First-principles data

formula, system, theory, remark, ETS − E(gas-phase reactant) [eV]
(CH3)2NNH2* → CH3N(CH2)NH2* + H* on Mo(110) precovered with 5.3 I/nm², periodic surface cell of 1.12 square nanometres, RPBE//rev-vdW-DF2, "the barrier may be too high, as the path starts above the reactants' lowest state; any barrier to entering the layer is left out", 1.63